Relaxed structures from a DFT study of an N vacancy near the interface of HfO2 on GaN(0001)

They can include metastable forms and reference structures, such as a clean host or a free molecule. Learned potentials proposed many of the starting structures, and made any amorphous part.

A periodic cell (Ga150H8Hf72N149O146, charge -2, net moment 1 μB), relaxed in HSE06:
525
Lattice="11.037 11.47 0 -11.92 11.47 0 0.3635 -0.1144 23.3649" pbc="T T T"
N -2.515 2.591 0.097
N 2.581 3.967 0.119
N -6.574 6.377 0.12
N 4.9 6.382 0.127
N 1.845 7.018 0.136
N -1.222 7.863 0.1
N -10.471 10.245 0.127
N 1.004 10.248 0.107
N -5.187 11.886 0.084
N 6.291 11.883 0.088
N -2.961 14.067 0.094
N 5.347 14.841 0.087
N -6.132 14.852 0.089
N 2.139 15.443 0.121
N -1.655 19.332 0.102
N 0.587 1.582 0.2
N -0.489 4.71 0.158
N -4.472 8.626 0.209
N 7.01 8.628 0.211
N -7.302 9.341 0.214
N 4.177 9.34 0.216
N 0.143 13.061 0.188
N -0.935 16.187 0.162
N 1.412 18.489 0.154
N -3.461 5.626 0.275
N -2.14 10.923 0.32
N 9.344 10.917 0.337
N -3.902 17.103 0.282
N -8.241 12.445 0.369
N 3.236 12.446 0.36
Ga 4.38 4.568 0.73
Ga 0.563 8.422 0.697
Ga -2.653 9.073 0.715
Ga 3.943 16.034 0.723
Ga 0.127 19.89 0.71
Ga -3.088 20.537 0.727
Ga -0.731 2.902 0.833
Ga 1.272 5.253 0.799
Ga -1.635 6.095 0.824
Ga -5.633 10.068 0.842
Ga 5.851 10.069 0.848
Ga -8.667 10.591 0.773
Ga 2.808 10.593 0.76
Ga -3.426 12.31 0.794
Ga 8.055 12.306 0.795
Ga -1.179 14.376 0.828
Ga 7.116 15.248 0.784
Ga -4.362 15.254 0.789
Ga 0.831 16.725 0.805
Ga -2.076 17.572 0.835
Ga -4.838 6.85 0.948
Ga 3.56 7.602 0.892
Ga -6.517 13.096 0.869
Ga 4.961 13.09 0.87
Ga -9.661 13.667 0.91
Ga 1.817 13.668 0.902
Ga 3.133 19.077 0.89
Ga -11.801 11.38 0.997
Ga -0.328 11.384 0.976
Ga -5.281 18.325 0.954
N 4.448 4.572 2.726
N 0.52 8.389 2.694
N -2.594 9.134 2.712
N 2.741 10.664 2.747
N 4.011 16.04 2.723
N 0.081 19.857 2.714
N -3.029 20.598 2.728
N -0.79 2.996 2.799
N -3.896 3.807 2.755
N 1.365 5.313 2.757
N -1.695 6.091 2.773
N -4.806 6.85 2.849
N 3.585 7.616 2.814
N -5.646 9.974 2.797
N 5.835 9.969 2.798
N -8.74 10.667 2.767
N -3.446 12.23 2.757
N 8.036 12.225 2.758
N -6.534 13.01 2.804
N 4.947 13.004 2.802
N -9.641 13.727 2.842
N 1.836 13.722 2.835
N -1.237 14.468 2.796
N -4.34 15.281 2.763
N 0.922 16.782 2.768
N -2.137 17.566 2.789
N 3.146 19.088 2.82
N -0.371 11.413 2.87
N -5.25 18.321 2.856
N -0.806 22.88 2.893
Ga -2.567 2.529 3.414
Ga 2.7 4.061 3.418
Ga -0.382 4.799 3.418
Ga -3.45 5.581 3.428
Ga 4.891 6.331 3.44
Ga 1.803 7.1 3.395
Ga -1.252 7.889 3.366
Ga -4.341 8.662 3.409
Ga 7.138 8.66 3.418
Ga -7.413 9.416 3.409
Ga 4.063 9.412 3.404
Ga -10.487 10.134 3.432
Ga 0.99 10.139 3.408
Ga -2.162 10.906 3.408
Ga 9.319 10.905 3.418
Ga -5.204 11.741 3.431
Ga 6.279 11.736 3.432
Ga 3.177 12.441 3.408
Ga -8.303 12.45 3.421
Ga -3.013 14.002 3.418
Ga -6.122 14.805 3.405
Ga 5.363 14.799 3.396
Ga 2.263 15.524 3.406
Ga -0.828 16.266 3.418
Ga -3.896 17.053 3.44
Ga 4.455 17.8 3.431
Ga 1.365 18.569 3.402
Ga -1.687 19.359 3.389
Ga 0.517 1.744 3.476
Ga 0.07 13.211 3.463
N 1.816 7.113 5.343
N -1.27 7.879 5.322
N 0.964 10.167 5.349
N 5.37 14.773 5.349
N 0.511 1.757 5.412
N 2.704 4.073 5.372
N -0.377 4.816 5.375
N -3.464 5.585 5.374
N 4.911 6.348 5.381
N -4.345 8.645 5.362
N 7.139 8.641 5.372
N -7.428 9.404 5.366
N 4.053 9.398 5.355
N -2.148 10.922 5.359
N 9.334 10.919 5.37
N -5.216 11.709 5.373
N 6.269 11.701 5.371
N -8.316 12.466 5.373
N 3.17 12.453 5.355
N 0.062 13.227 5.4
N -3.019 13.995 5.38
N 8.465 13.99 5.373
N -6.118 14.782 5.36
N 2.271 15.528 5.364
N -0.823 16.282 5.38
N -3.904 17.057 5.389
N 4.474 17.819 5.375
N 1.378 18.575 5.366
N -1.696 19.349 5.359
N 0.52 21.622 5.385
Ga 2.282 2.287 6.012
Ga -0.81 3.042 6.036
Ga 4.466 4.572 6.018
Ga 1.381 5.352 6.041
Ga -1.692 6.102 6.005
Ga -4.792 6.865 6.006
Ga 6.675 6.865 6.018
Ga 3.573 7.623 6.013
Ga 0.49 8.386 5.978
Ga -2.579 9.141 6.015
Ga 8.897 9.143 6.028
Ga -5.664 9.917 6.002
Ga 5.81 9.911 6.005
Ga -8.751 10.678 6.005
Ga 2.727 10.663 5.994
Ga -0.375 11.426 5.994
Ga 11.103 11.434 6.002
Ga -3.451 12.201 6.014
Ga 8.029 12.202 6.017
Ga -6.544 12.984 5.984
Ga 4.938 12.973 5.97
Ga 1.842 13.729 5.982
Ga -1.255 14.505 6.036
Ga -4.35 15.27 6.01
Ga 7.141 15.269 5.998
Ga 4.041 16.036 5.992
Ga 0.942 16.795 6.011
Ga -2.136 17.568 6.017
Ga 3.146 19.095 6.001
Ga 0.059 19.846 6.023
N 0.444 8.42 7.886
N -5.675 9.909 7.948
N 5.807 9.903 7.95
N 2.722 10.664 7.934
N -0.381 11.452 7.941
N -6.536 12.969 7.922
N 4.948 12.955 7.907
N 1.844 13.73 7.924
N 7.147 15.259 7.946
N 4.052 16.034 7.933
N 2.283 2.303 7.959
N -0.806 3.038 7.993
N 4.467 4.57 7.958
N 1.373 5.377 7.994
N -1.708 6.098 7.954
N -4.801 6.868 7.963
N 6.673 6.866 7.974
N 3.57 7.623 7.955
N 8.9 9.146 7.984
N -2.594 9.151 7.966
N -8.76 10.683 7.95
N 11.102 11.448 7.951
N -3.451 12.186 7.964
N 8.032 12.184 7.967
N -1.246 14.51 8.006
N -4.347 15.261 7.962
N 0.944 16.795 7.978
N -2.14 17.562 7.978
N 3.14 19.093 7.961
N 0.05 19.845 7.98
Ga 3.182 12.449 8.533
Ga -8.306 12.486 8.549
Ga 5.372 14.733 8.533
Ga 2.293 15.506 8.544
Ga 0.534 1.753 8.597
Ga 2.692 4.108 8.629
Ga -0.38 4.851 8.65
Ga -3.467 5.589 8.584
Ga 4.886 6.355 8.615
Ga -1.272 7.876 8.629
Ga -4.347 8.656 8.63
Ga 7.127 8.653 8.635
Ga -7.432 9.41 8.593
Ga 4.043 9.386 8.607
Ga 0.938 10.159 8.56
Ga -2.117 10.914 8.629
Ga 9.362 10.921 8.641
Ga -5.229 11.685 8.584
Ga 6.254 11.674 8.584
Ga 0.096 13.205 8.592
Ga -3.028 13.966 8.579
Ga 8.46 13.968 8.583
Ga -6.139 14.754 8.565
Ga -0.822 16.306 8.643
Ga -3.92 17.059 8.587
Ga 4.47 17.819 8.592
Ga 1.383 18.582 8.609
Ga 0.502 21.649 8.569
Ga 1.765 7.208 8.736
Ga -1.72 19.34 8.651
N -3.512 5.571 10.528
N -7.446 9.415 10.545
N 0.949 10.113 10.485
N -5.219 11.668 10.528
N 6.265 11.655 10.525
N 3.207 12.448 10.453
N -8.288 12.494 10.469
N -3.024 13.939 10.545
N -6.142 14.733 10.493
N 5.374 14.706 10.456
N 2.33 15.487 10.479
N -3.925 17.04 10.532
N 0.497 21.653 10.502
N 0.565 1.745 10.564
N 2.685 4.14 10.579
N -0.437 4.802 10.607
N 4.912 6.334 10.572
N -1.294 7.85 10.578
N -4.357 8.667 10.581
N 7.133 8.666 10.586
N 4.056 9.395 10.56
N -2.09 10.917 10.59
N 9.391 10.919 10.603
N 0.132 13.196 10.562
N 8.443 13.923 10.553
N 4.439 17.817 10.556
N 1.365 18.573 10.591
N -1.722 19.327 10.61
N -0.805 16.304 10.654
Ga 0.61 8.177 11.015
Ga -4.382 15.238 11.034
Ga 7.112 15.238 11.045
Ga 2.353 2.313 11.126
Ga -0.807 3.006 11.06
Ga -4.801 6.882 11.134
Ga 6.676 6.882 11.137
Ga -8.772 10.723 11.077
Ga 2.701 10.668 11.062
Ga -3.465 12.12 11.149
Ga 1.936 13.707 11.109
Ga -1.234 14.465 11.063
Ga 4.094 15.985 11.112
Ga 1.038 16.731 11.133
Ga 0.035 19.904 11.125
Ga 4.479 4.551 11.219
Ga 3.498 7.595 11.173
Ga -0.308 11.37 11.236
Ga 8.004 12.118 11.158
Ga 4.955 12.938 11.154
Ga -6.528 12.958 11.168
Ga 3.133 19.121 11.182
Ga -1.755 6.094 11.283
Ga -2.561 9.13 11.323
Ga 8.889 9.145 11.337
Ga -5.696 9.929 11.256
Ga 5.779 9.923 11.267
Ga 11.148 11.443 11.266
Ga -2.214 17.565 11.304
Ga 1.348 5.463 11.38
O 2.534 11.018 12.85
O -0.846 2.759 12.923
O 0.771 8.613 12.906
H -2.62 9.244 12.88
H 8.883 9.229 12.893
O -8.935 10.919 12.876
O -1.291 14.243 12.916
O -4.347 15.119 12.894
O 7.092 15.124 12.916
O 4.384 15.694 12.937
O 1.645 16.729 12.941
O -5.063 6.877 12.979
O 6.46 6.881 12.986
O -6.528 12.697 12.968
O 4.942 12.739 12.957
O -9.394 13.667 13.003
O 2.081 13.841 13.001
O -6.997 15.712 13.032
O 0.192 20.064 12.999
O -2.236 6.202 13.062
O 3.471 7.877 13.146
O -5.808 9.897 13.118
O 5.714 9.94 13.133
O -11.568 11.529 13.137
O -0.073 11.523 13.108
O -3.591 12.066 13.075
O 7.9 12.061 13.083
O -2.673 17.672 13.084
O 2.972 19.313 13.073
O 2.347 5.038 13.199
Hf 1.626 6.914 13.752
Hf -3.068 13.913 13.884
Hf 8.406 13.919 13.885
Hf 1.127 18.504 13.889
Hf 0.761 1.936 13.985
Hf 0.296 13.36 13.962
Hf -4.995 5.087 14.081
Hf -8.003 12.254 14.142
Hf -5.345 16.57 14.066
Hf -6.319 8.013 14.178
Hf 5.192 8.036 14.19
Hf 3.495 12.266 14.157
Hf 1.27 10.104 14.261
Hf -10.248 10.182 14.342
Hf 2.936 15.801 14.331
Hf 3.601 4.408 14.588
Hf -4.584 11.058 14.587
Hf 6.908 11.077 14.606
O 4.297 17.486 14.621
O 0.01 5.91 14.673
O 4.847 6.091 14.705
O -0.451 17.436 14.676
O -2.491 4.078 15.04
Hf -1.995 6.155 14.982
O -4.651 8.989 14.978
O 6.868 9.008 14.992
O -2.975 15.567 15.029
Hf -2.445 17.661 15.02
O -8.392 10.444 15.195
O 3.104 10.431 15.161
O -10.058 12.222 15.165
O 1.491 12.302 15.165
O 1.064 14.876 15.166
O 1.548 3.329 15.296
O -1.443 13.302 15.349
O -1.012 1.836 15.38
O 1.41 8.251 15.418
O 3.573 13.99 15.437
O 2.004 17.369 15.422
O 2.461 5.955 15.488
O -6.312 11.802 15.537
O 5.146 11.835 15.546
O -4.158 13.172 15.495
O 7.308 13.154 15.478
O -7.882 13.893 15.516
O 1.027 19.731 15.481
O -4.006 6.275 15.559
O -4.428 17.755 15.603
O -0.129 10.191 15.723
O -5.954 15.546 15.729
O 5.609 15.547 15.773
O -0.589 21.599 15.814
O -2.925 10.719 15.86
O 8.569 10.731 15.892
O -7.174 8.361 16.112
O 4.326 8.39 16.137
O -1.757 7.928 16.183
O -2.203 19.398 16.242
Hf 0.754 4.943 16.321
Hf 0.285 16.391 16.313
Hf -3.611 8.844 16.645
Hf 7.867 8.864 16.676
Hf -1.18 11.637 16.658
Hf 10.309 11.647 16.67
Hf -5.902 13.661 16.667
Hf 5.604 13.678 16.677
O -1.485 5.239 16.849
O -1.92 16.709 16.836
Hf -2.066 3.133 16.885
Hf -7.26 10.371 16.86
Hf 4.211 10.382 16.851
Hf -2.546 14.594 16.872
Hf 3.022 7.15 17.013
Hf 0.048 8.584 17.04
Hf 2.108 13.646 16.992
Hf 2.565 18.573 17.004
Hf -9.38 13.663 17.053
O -5.222 10.112 17.159
O 6.255 10.149 17.158
Hf -0.415 20.041 17.188
O 2.508 4.322 17.338
O 4.675 5.852 17.335
O 2.018 15.775 17.33
O 4.235 17.314 17.324
Hf -4.766 5.437 17.409
Hf -5.228 16.931 17.409
O 0.706 6.589 17.53
O 0.419 12.676 17.545
O -4.383 14.928 17.532
O 0.305 18.033 17.497
O 0.865 1.197 17.575
O -0.065 3.631 17.647
O 7.129 14.888 17.559
O -0.537 15.067 17.601
O -8.352 11.955 17.735
O 3.111 11.964 17.717
O 2.081 8.893 17.845
O -4.508 7.471 17.889
O 6.924 7.496 17.91
O 1.638 20.335 17.874
O -2.105 12.906 18.012
O 9.395 12.907 18.037
O -0.811 10.165 18.136
O -7.465 14.269 18.134
O 3.992 14.26 18.097
O -1.268 21.66 18.198
O -5.782 12.355 18.327
O 5.687 12.368 18.345
O -3.241 9.555 18.66
O 8.218 9.558 18.689
Hf 3.856 4.711 18.814
Hf -1.08 5.59 18.848
O -3.058 5.735 18.826
Hf 3.4 16.162 18.791
Hf -1.52 17.082 18.838
O -3.484 17.265 18.805
O -7.036 9.824 18.859
O 4.431 9.832 18.856
O 3.085 6.703 19.086
O 2.63 18.146 19.077
O -1.419 19.104 19.119
Hf 0.064 2.254 19.203
O -1.162 7.601 19.173
Hf -5.066 10.532 19.163
Hf 6.395 10.545 19.171
Hf -0.375 13.733 19.183
O 5.44 16.275 19.237
O 2.137 2.757 19.336
O -6.025 16.299 19.254
O 1.67 14.266 19.352
Hf -7.539 12.594 19.605
Hf 3.925 12.592 19.607
O -1.821 15.197 19.642
O -1.391 3.703 19.66
Hf -3.494 7.561 19.694
Hf -8.598 8.893 19.723
Hf 2.857 8.908 19.711
Hf -4.006 19.04 19.728
Hf -1.788 10.449 19.919
Hf 9.673 10.462 19.954
O -0.049 0.547 20.32
O -0.484 12.014 20.278
O -4.999 8.88 20.418
O 6.45 8.895 20.447
O -9.119 10.662 20.391
O 2.363 10.688 20.37
O -3.517 11.617 20.419
O 7.941 11.621 20.436
O -6.158 11.508 20.733
O 5.299 11.512 20.741
O -6.328 13.948 20.701
O 5.129 13.951 20.697
O 1.376 5.098 20.783
O 1.35 7.864 20.831
O 3.469 16.15 20.947
O 0.9 16.594 20.855
O 0.947 19.35 20.87
O 3.928 4.687 20.964
O -2.428 8.759 21.026
O -2.853 20.184 20.988
O -1.399 5.87 21.1
O -7.442 7.898 21.126
O 4.004 7.925 21.138
Hf 5.736 15.857 21.142
O -1.86 17.367 21.063
O -4.557 6.434 21.176
O -0.281 9.846 21.217
Hf -5.741 15.854 21.162
O -5.023 17.912 21.19
O 0.212 2.829 21.305
Hf -0.642 7.812 21.3
O -8.945 12.928 21.312
O 2.521 12.937 21.309
O -0.254 14.29 21.297
O -3.959 14.868 21.281
O 7.505 14.857 21.283
Hf -1.048 19.278 21.294
O -0.743 21.317 21.257
Hf 2.155 3.322 21.436
Hf 2.649 6.426 21.426
Hf 1.69 14.798 21.439
Hf -4.781 12.781 21.489
Hf 6.676 12.791 21.498
Hf 2.228 17.887 21.451
Hf -10.456 11.391 21.619
Hf 1.016 11.402 21.602
Hf -1.465 3.908 21.686
Hf -1.906 15.395 21.674
Hf -5.656 7.998 22.045
Hf 5.782 8.011 22.075
H -3.203 5.742 22.65
H -1.689 10.813 22.674
H 9.817 10.804 22.693
H -7.937 12.437 22.717
H 3.543 12.442 22.709
H -3.64 17.224 22.657
